First-principles data

Mg4Pt3AuGa2 in C2, +1% biaxial strain in the (001) plane / optB86b-vdW / density of states within about 0.2 eV of the Fermi level 0.316 states/eV per atom
InZn2PdSr in Imm2, no. 44 / r²SCAN+SOC / density of states within about 0.2 eV of the Fermi level 0.508 states/eV per atom
LiCu2BiS4 in I-42m, +0.75% biaxial strain in the (001) plane / MS1 / density of states within about 0.2 eV of the Fermi level 0.379 states/eV per atom
Sc4NiIr3 in I4/mmm / r²SCAN+rVV10 / density of states within about 0.2 eV of the Fermi level 0.401 states/eV per atom
Ru2W2NbTa3 in Pmm2, no. 25 / OFR2 / density of states within about 0.2 eV of the Fermi level 0.417 states/eV per atom
Pt3Ir in Pmmm, no. 47 / PBEsol / density of states within about 0.2 eV of the Fermi level 1.543 states/eV per atom / mean Fermi velocity 3.204 10⁵ m/s / shear modulus (Hill average) 105.2 GPa / Young's modulus (Hill average) 283.9 GPa / Poisson's ratio (Hill average) 0.349 / longitudinal speed of sound in a polycrystal 4.556 km/s
CuCo2Nb3 in P-3m1, no. 164, uniaxial strain ∥ [11-20]: +2% / optB88-vdW / density of states within about 0.2 eV of the Fermi level 0.917 states/eV per atom / energy relative to the unstrained cell 3.392 meV/atom / uniaxial stress, positive in tension 3.635 GPa
Ni5Pt in P-6m2, no. 187, (0001) biaxial strain, ε = -0.75% / PBEsol+SOC / density of states within about 0.2 eV of the Fermi level 2.020 states/eV per atom / largest spin moment on one atom 0.680 μB / largest orbital moment on one atom, in size 0.062 μB